First-principles data

Compound  Space group  Case  Theory  Remark  Result
amorphous In-Ga-Zn-O (In:Ga:Zn = 3:2:1)  -  Zn atom (bonded to 5 O; to 4 O without the defect; 3.38 Å from the defect) at an O vacancy holding one H (charge -1; as H on metal; the missing O was bonded to 1 In, 2 Ga and 1 Zn; nearest metals Ga at 1.8 Å, Ga at 2.2 Å, In at 2.5 Å, Ga at 3.0 Å and Zn at 3.2 Å)  LAK on r2SCAN geometries  such values missed their lab check; a learned potential made the glass; it may ionize in a larger cell; metals trap two of the electrons, and in HSE06 such forms are almost never as stable as charge +1; includes a lasting rearrangement of the glass; the sign means little, as η is near 1  ⁶⁷Zn quadrupolar coupling constant C_Q 20.4 MHz
a-HfO2 with 6.7 surface OH sites per nm²  -  band of the O-H stretch of OH bonded to two Hf (2 modes per cell) at the reacting site after the step O-H* + O-HfCl3* → (O)2HfCl2* + HCl (earlier: HfCl4 binds at O-H and loses Cl as HCl), 1.2 nm² cell  GGA-PBEsol  one small patch, and a learned potential made the glass; the product may have lower forms  mean length of the bonds involved in the stretch 0.974 Å
clean (110) surface of tungsten  -  Si atom (bonded to N and H, and to 3 W of the surface) of intact adsorbed SiH3(NiPr2), coverage 0.88 per nm²  RPBE ΔSCF on r2SCAN+rVV10 geometries  not checked against measurements; partly dissociated, with a bond stretched by over 18%; at best metastable, as a reacted form is lower  ΔBE(Si 2p3/2) vs. Si bonded to 3 H and N in SiH3(NiPr2)(g) (adsorbate-free surface work function added) -1.29 eV
reaction 1/2 [RuF5]2(g) + 7/4 Si2H6(g) → RuSi(s) + 5/2 SiH2F2(g) + 11/4 H2(g)  -  -  ωB97M-V with measured sublimation enthalpies and rev-vdW-DF2's formation energy of the solid  this method missed its lab check  change in enthalpy on reaction, ΔH, at 298 K -12.89 eV
argutite (GeO2)  -  Hg_Ge, net spin 0 μB at charge +2 and 1 μB at charge +1  HSE  -  transition level ε(+2/+1) measured from the VBM 0.05 eV; transition level ε(+2/+1) measured down from the CBM 3.73 eV
the aqueous oxidation of the Ge-H bond of GeH(SiH3)2-H (a cluster model of SiGe) by peracetic acid with HF  -  3 further explicit waters, etchant at 1 mol/L, its parts already together, one-step oxidation  ωB97M-V/C-PCM//B3LYP-D4  this method missed its lab check  ΔG(separated reactants → reactant complex) at 25 °C 35.3 kJ/mol; G_rel of the product complex (25 °C, reference: infinitely separated reactants) -332.9 kJ/mol
*RuOF4 → *RuOF3 + *F on NH*-precovered Ru(0001), 7.9 NH* nm⁻²  -  1.02 nm² cell  harmonic transition-state theory on rev-vdW-DF2  this method missed its lab check on clean surfaces' barriers; the barrier may be too high, as the path starts above the reactants' lowest state; the layer rearranges into a higher form than its reference, and a lower one may exist; may be too fast, as any rise to the separated fragments isn't counted  log₁₀ of the reaction probability per gas-surface collision at 300 °C, without blocking by the layer 0.0
bare anatase TiO2(101)  -  ordered monolayer of the thiol C6H5F9S (R-SH → RS* + H*, R = 1H,1H,2H,2H-perfluorohexyl, H* on a surface anion), 2.07 molecules per nm², 2 per cell  optB88-vdW on rev-vdW-DF2 geometries  this kind of calculation missed its lab check; such changes were mostly too negative; protons moved, so the layer isn't quite the equation's product  WF shift vs. uncoated substrate (flat-band vacuum-level step) -0.74 eV
hydroxyl-covered wurtzite-type ZnO(0001) with 5.6 bridged OH groups per nm²  -  band of the bend of OH bonded to three Zn (the higher in wavenumber of 2 such; 4 modes per cell) at the reacting site before the step O-H* + HfCl4 → O-HfCl3* + HCl, 1.1 nm² cell  r2SCAN+rVV10  not checked against measurements; the slab has an unscreened polarization field  IR intensity per cell with the field normal to the surface 3.3 km/mol
the gas-phase abstraction VOCl3 + CH3 → VOCl2 + CH3Cl  -  -  transition-state theory with Eckart tunneling on PW6B95-D3(BJ)//ωB97X-D3(BJ)  not checked against measurements  common logarithm of the high-pressure limiting rate coefficient in cm³ molecule⁻¹ s⁻¹ at 100 °C -12.6; common logarithm of the high-pressure limiting rate coefficient in cm³ molecule⁻¹ s⁻¹ at 200 °C -12.5; common logarithm of the high-pressure limiting rate coefficient in cm³ molecule⁻¹ s⁻¹ at 300 °C -12.4; common logarithm of the high-pressure limiting rate coefficient in cm³ molecule⁻¹ s⁻¹ at 400 °C -12.3
intermediate in the aqueous cleavage of the In-O bond of In(OH)2(H2O)-OSn(OH)3 (a cluster model of an oxide of In, Ga, Zn or Sn, such as IGZO or ITO) by H2O2 (keeping its O-O bond)  -  3 further explicit waters, etchant at 1 mol/L, a path on which the metal first binds the new group; at this point: with the bond whole and a new group other than water on the metal  B3LYP-D4/C-PCM  -  indium–oxygen separation along the bond to the leaving group 2.170 Å
reaction SiF3-Si(SiH3)3 + OH⁻ (Si-Si cleavage, aqueous, Si cluster model)  -  3 further explicit waters, etchant at 1 mol/L, associative path  PBE0-D3(BJ)/SMD//B3LYP-D4  this method missed its lab check  Gibbs free energy barrier at 25 °C (largest rise from the reactants or any preceding minimum) 38.8 kJ/mol; log10 of the Eyring rate constant per bond (s⁻¹) at 25 °C and 1 M etchant 6.0
β-Si3N4(0001) surface with 6.0 OH and 6.0 NH groups per nm²  -  B atom (bonded to 3 F, and to O of the surface) of intact adsorbed BF3, coverage 0.67 per nm²  r2SCAN+rVV10  the surface is metastable, as it has a lower form; a bond of the surface opens  minimum B–F bond length 1.36 Å; maximum B–F bond length 1.43 Å; B–O(surf) bond length 1.49 Å; vertical distance above the highest heavy atom of the adsorbate-free surface 1.0 Å
2×2 Ga adatom structure of clean GaN(000-1)  -  neutral S atom on N's site, 1.05 nm² cell  r2SCAN+rVV10  this method missed its lab check; the polar slab has an unscreened field; the reference has a trapped carrier, so it depends on that one's depth  segregation energy from the fifth atomic plane to a site in the topmost plane that bears an adatom (negative means favourable) -1.64 eV; segregation energy from the fifth atomic plane to a 3-fold site in the topmost plane (negative means favourable) -1.61 eV; segregation energy E_seg in the third atomic layer relative to the fifth (negative if favourable) -1.03 eV
TiTaN2  I4_1/amd  Pd_N, an ordered alloy  PBEsol on r2SCAN geometries  not checked against measurements  defect formation energy of dissolved Pd, chemical potentials set by bulk Pd and N2 6.10 eV
Ni/Al(111) (single adatom, 1.5% biaxial tensile strain)  -  -  transition-state theory on r2SCAN+rVV10  not checked against measurements  per-path rate constant for hopping in the lowest-barrier direction at 25 °C 9.6e+10 s⁻¹
AlCl3 on the Al-terminated (110) surface of Al3Ta precovered with 8.6 Cl/nm²  -  1.4 nm² cell  rev-vdW-DF2  this method missed its lab check on clean surfaces; the surface itself rearranges; the layer rearranges into a higher form than its reference, and a lower one may exist; an adsorbed state may be short-lived; the layer has a lower arrangement that the search missed; may include a further rebuilding of the surface  energy of adsorption (negative = exothermic) 0.01 eV; ΔΔE_ads vs. clean surface (positive = weaker binding) 2.32 eV
ZrSiO4  I4_1/amd  N_O-V_O complex, charge 0, spin 1/2, about Cs symmetry, nucleus: Si with 2 O at 1.63 Å and 1 N at 1.64 Å, with the most spin  PBEsol on HSE06 geometries  this charge is never the stable one; the isotropic part lacks core polarization  ²⁹Si isotropic hyperfine coupling constant -246 MHz; A_dip(²⁹Si) (A∥ = A_iso + 2A_dip) -31.9 MHz
sinoite (Si2N2O)  -  Al_i, in the lowest form on its migration path  HSE  not checked against measurements  ΔV_rel (q = +3, E_F = E_V) -23.9 Å3; relaxation volume in charge state +3 with the Fermi level at the conduction band minimum 3.9 Å3
amorphous gallium zinc oxide with an atomic Ga:Zn ratio of 1:1  -  O atom (bonded to 2 Ga and 1 Zn; 2.88 Å from the defect) at an O vacancy holding one H (charge +1; as H on metal; the missing O was bonded to 2 Ga and 1 Zn; nearest metals Ga at 1.5 Å, Ga at 2.1 Å, Zn at 2.3 Å, Ga at 3.3 Å and Ga at 3.4 Å)  r²SCAN  not checked against measurements; a learned potential made the glass; without the cell's charged background, about 0.2 eV higher per unit of positive charge; with the core hole its sign may differ  O 1s XPS binding energy shift (initial-state approximation) referenced to the mean of all O sites in the defect-free film 0.22 eV; initial-state O 1s core-level binding energy shift relative to the same atom in the defect-free structure 0.13 eV
(Ga, Cl) co-doped rutile TiO2 with 1 Ga replacing Ti and 1 Cl replacing O in 16 formula units  -  lowest arrangement found, stress-free, space group Cm  r2SCAN+rVV10  not checked against measurements; the rutile cell can't hold a distortion that may lower it  calculated band gap 2.33 eV
loss of one H atom from adsorbed CH3NH2 to the Si/Ti-terminated Ti5Si3(0001) surface, leaving CH2NH2* and H*  -  -  rev-vdW-DF2  the program warned about an electronic state  C-H separation at the saddle point for the dissociating bond 1.51 Å; imaginary frequency of the transition state (magnitude, rigid slab) 976 cm⁻¹; total net Bader charge of the adsorbed species in the TS geometry -0.36 e; zero-point energy correction to the forward activation energy -0.18 eV
abstraction SiH3N(CH3)2(g) + CF3(g) → SiH2N(CH3)2(g) + CHF3(g)  -  -  transition-state theory with Eckart tunneling on r2SCAN-D4//ωB97X-D3(BJ)  -  common logarithm of the high-pressure limiting rate coefficient in cm³ molecule⁻¹ s⁻¹ at 100 °C -13.8; common logarithm of the high-pressure limiting rate coefficient in cm³ molecule⁻¹ s⁻¹ at 200 °C -13.8; common logarithm of the high-pressure limiting rate coefficient in cm³ molecule⁻¹ s⁻¹ at 300 °C -13.8; common logarithm of the high-pressure limiting rate coefficient in cm³ molecule⁻¹ s⁻¹ at 400 °C -13.8
a-InGaZnO4 with 6.9 surface OH sites per nm²  -  band of the symmetric C-H stretch of CH3 bonded to C (2 modes per cell) at the reacting site before the step O-H* + O-SiH2(NEt2)* → (O)2SiH2* + HNEt2 (earlier: SiH2(NEt2)2 binds at O-H and loses NEt2 as HNEt2), 1.2 nm² cell  rev-vdW-DF2  one small patch, and a learned potential made the glass  mean length of the bonds involved in the stretch 1.102 Å